Computed values

formula, symmetry, system, theory, result
V5AgC2 (vanadium silver carbide), #71, -, BEEF-vdW, electronic DOS in a window of about ±0.2 eV centered on the Fermi energy 0.693 states/eV per atom
Bi2RuAlO6, R-3, +1.5% biaxial strain in the (0001) plane, DFT (PBEsol), "electronic DOS in a window of about ±0.2 eV centered on the Fermi energy 0.447 states/eV per atom; spin polarization near the Fermi level -88.12 %; largest single-site spin moment (m_max) 0.726 μ_B; strain energy per atom 5.960 meV/atom; average in-plane normal stress (+ tensile, − compressive) 5.727 GPa"
TiAlO3, R-3, +1% biaxial strain in the (0001) plane, DFT (r2SCAN), "electronic DOS in a window of about ±0.2 eV centered on the Fermi energy 0.399 states/eV per atom; spin polarization near the Fermi level 100 %; largest single-site spin moment (m_max) 0.860 μ_B; strain energy per atom 2.519 meV/atom; average in-plane normal stress (+ tensile, − compressive) 4.426 GPa"
In3Au2Sb5 (indium gold antimonide), #12, at the lattice parameters of In3Ga2Sb5, DFT (PBEsol), electronic DOS in a window of about ±0.2 eV centered on the Fermi energy 0.505 states/eV per atom
hexagonal ZrO, -, under 20 GPa pressure, DFT (PBEsol), electronic DOS in a window of about ±0.2 eV centered on the Fermi energy 0.038 states/eV per atom
WNi8, I4/mmm, -2.4% uniaxial strain along [100], optB88-vdW, electronic DOS in a window of about ±0.2 eV centered on the Fermi energy 1.170 states/eV per atom
Ni4AuIn, C2/m, at 2.5 GPa, WC, electronic DOS in a window of about ±0.2 eV centered on the Fermi energy 1.237 states/eV per atom
CdScBi intermetallic, #129, -, DFT (PBEsol), electronic DOS in a window of about ±0.2 eV centered on the Fermi energy 0.582 states/eV per atom